[r2SCAN] MgMoNi14 (P4/mmm): plasma frequency = 3.04 eV, rms Fermi velocity = 2.07 ×10⁵ m/s, resistivity times mean free path = 14.9 ×10⁻¹⁶ Ω m², lowest plasma frequency = 2.21 eV, highest plasma frequency = 3.38 eV, resistivity times mean free path along best axis = 12.8 ×10⁻¹⁶ Ω m²
[r2SCAN] MgZrIn2 (P4/mmm): elastic constant (C11) = 147 GPa, elastic constant (C12) = 36.4 GPa, elastic constant (C13) = 52.0 GPa, elastic constant (C33) = 151 GPa, elastic constant (C44) = 55.6 GPa, elastic constant (C66) = 56.3 GPa
[r2SCAN+rVV10] α-H₂O₄U: electron mass within layers = 3.0 m_e, electron density of states mass = 7.5 m_e, effective density of conduction states at 300 K = 5.2e+20 per cm³, distance to the next conduction band = 0.12 eV, hole mass = 2.3 m_e, hole mass within layers = 1.8 m_e
[r2SCAN] tetragonal As₂CuZr (No. 129): formation energy = -0.68 eV/atom
[r2SCAN] tetragonal PScY (No. 139): shear modulus = 57.8 GPa, Young's modulus = 141 GPa, Poisson ratio = 0.22, density = 4.34 g/cm³, hydrostatic bulk modulus = 84.4 GPa, universal anisotropy index = 0.08
[r2SCAN] orthorhombic Ga₄Ni₅Sr₂ (No. 69): interband ε2 (0.5 eV) = 94, interband ε2 (0.75 eV) = 69, interband ε2 (1 eV) = 32, interband ε2 (1.25 eV) = 17, interband ε2 (1.5 eV) = 15, interband ε2 (2 eV) = 11
[r2SCAN] orthorhombic In₄Y (No. 74): permittivity at 633 nm (ε1) = -20, permittivity at 633 nm (ε2) = 30
[HSE06] trigonal AgCl₆KPu (No. 163): calculated least direct gap = 1.90 eV
[r2SCAN+U] monoclinic AlF₆FeK (No. 15): site moments (Fe) = 3.50 μB
[r2SCAN] orthorhombic Ag₅Br₂S₄V (No. 38): electron density of states mass = 0.73 m_e, effective density of conduction states at 300 K = 1.6e+19 per cm³, distance to the next conduction band = 0.29 eV, hole mass = 0.76 m_e, hole density of states mass = 1.8 m_e, effective density of valence states at 300 K = 6.3e+19 per cm³
[r2SCAN+rVV10] tetragonal BiCuGdO₄ (No. 107): distance to the next valence band of its spin = 0.74 eV
[r2SCAN] Ba3Sr4In (P4/mmm) (remark: metallic, and in good metals electrons carry most of the heat): bulk over shear modulus = 1.48, longitudinal sound speed = 2.68 km/s, transverse sound speed = 1.60 km/s, mean sound speed = 1.77 km/s, Debye temperature = 139 K, minimum lattice thermal conductivity = 0.23 W/(m K)
[r2SCAN] Sr5Ag5Zn2 (C2/m): elastic constant (C11) = 51.5 GPa, elastic constant (C12) = 28.4 GPa, elastic constant (C13) = 24.3 GPa, elastic constant (C22) = 46.8 GPa, elastic constant (C23) = 29.7 GPa, elastic constant (C33) = 43.1 GPa
[r2SCAN] MoSi2-type Ti₂Zn: mean interband ε2 from 800 to 2500 nm = 24
[r2SCAN] tetragonal AgBa₂Si₃Zn₄ (No. 115): mean Bader basin volume (Ba) = 25.0 Å³, mean Bader basin volume (Ag) = 21.7 Å³, mean Bader basin volume (Zn) = 16.7 Å³, mean Bader basin volume (Si) = 23.8 Å³
[r2SCAN] monoclinic AlIrY₂ (No. 11): absorption of a small sphere in water (400 to 700 nm) = 22 μm²/μm³, absorption of a small sphere in water (700 to 1350 nm) = 5.3 μm²/μm³
[HSE06] rhombohedral BaSe₂Tl₂ (No. 166): calculated least direct gap = 2.12 eV, calculated band gap with spin-orbit coupling = 1.82 eV, calculated least direct gap with spin-orbit coupling = 1.82 eV
[r2SCAN+U] rhombohedral AlB₂FeO₆ (No. 148): Curie Weiss temperature = -10 K
[r2SCAN+U] ErNiO3 (P21/c): other spins edge below the valence band top = 0.78 eV, other spins edge above the conduction band bottom = 1.31 eV
[r2SCAN] TmNi2B2C (I4/mmm): elastic constant (C11) = 308 GPa, elastic constant (C12) = 167 GPa, elastic constant (C13) = 140 GPa, elastic constant (C33) = 312 GPa, elastic constant (C44) = 63.5 GPa, elastic constant (C66) = 153 GPa
[r2SCAN+U] Pa2NpO6 (P-3m1): electrons per atom (filled shells, Np 5f) = 4.2, band centre from the Fermi level (filled shells, Np 5f) = -1.02 eV, electrons per atom (filled shells, O 2p) = 4.6, band centre from the Fermi level (filled shells, O 2p) = -5.60 eV
[r2SCAN+rVV10] tetragonal DySbSc (No. 129): formation energy = -1.02 eV/atom
[r2SCAN+rVV10] monoclinic As₂BaLaS₆ (No. 14): energy above hull = 0.0 meV/atom, cohesive energy = 4.40 eV/atom, density = 4.17 g/cm³
[r2SCAN+U] monoclinic CoCs₂NaO₄ (No. 11): field gradient Vzz (Na) = 0.77 ×10²¹ V/m², field gradient's asymmetry (Na) = 0.05, quadrupole coupling size (Na) = 1.94 MHz, highest NQR line (Na) = 0.969 MHz, field gradient Vzz (Co) = 2.49 ×10²¹ V/m², field gradient's asymmetry (Co) = 0.37
[r2SCAN] tetragonal IrV₇ (No. 139): width of hyperbolic range = 0.00 eV, mean interband ε2 from 800 to 2500 nm = 55
[r2SCAN] Ti3MnC2As2 (P3m1): site moments (Mn) = 2.33 μB
[r2SCAN] hexagonal Ca₃Ge₂In₄ (No. 189): elastic constant (C11) = 79.5 GPa, elastic constant (C12) = 38.8 GPa, elastic constant (C13) = 26.9 GPa, elastic constant (C33) = 86.8 GPa, elastic constant (C44) = 20.1 GPa
[r2SCAN] rhombohedral CaLa₃Ni₈ (No. 160) (remark: metallic, and in good metals electrons carry most of the heat): bulk over shear modulus = 3.39, longitudinal sound speed = 4.31 km/s, transverse sound speed = 1.98 km/s, mean sound speed = 2.24 km/s, Debye temperature = 265 K, minimum lattice thermal conductivity = 0.73 W/(m K)
[r2SCAN] orthorhombic Ba₂NbO₆Sb (No. 59): quadrupole coupling size (Nb) = 47.6 MHz, highest NQR line (Nb) = 7.49 MHz, field gradient Vzz (Sb) = -30.2 ×10²¹ V/m², field gradient's asymmetry (Sb) = 0.54, quadrupole coupling size (Sb) = 397 MHz, highest NQR line (Sb) = 113 MHz
[r2SCAN+rVV10] monoclinic MnSbSe₄ (No. 12): largest spin moment within a sphere = 3.16 μB
[r2SCAN shifted to the HSE06 gap] monoclinic N₂SiSr (No. 14): onset of direct absorption at 1 per μm = 4.69 eV, calculated onset above band gap = 0.62 eV, onset of direct absorption at 10 per μm = 5.23 eV, direct absorption at 589 nm = 0.00 per μm, efficiency of an ideal solar cell 0.5 μm thick by direct absorption = 0.0 %
[r2SCAN] orthorhombic Al₉Sr₃Zn₂ (No. 71): plasma frequency = 4.08 eV, rms Fermi velocity = 6.27 ×10⁵ m/s, resistivity times mean free path = 19.7 ×10⁻¹⁶ Ω m², lowest plasma frequency = 3.90 eV, highest plasma frequency = 4.34 eV, resistivity times mean free path along best axis = 17.6 ×10⁻¹⁶ Ω m²